r²SCAN + SOC predicts that holes in Sr₃Cu₂Sc₂O₅S₂ in I4/mmm, No. 139 has a peak τ-scaled power factor σS²/τ at room temperature of 9.6 ×10¹⁰ W/(m K² s), a peak τ-scaled power factor σS²/τ at 600 K of 18 ×10¹⁰ W/(m K² s) and a peak τ-scaled power factor σS²/τ at 900 K of 25 ×10¹⁰ W/(m K² s).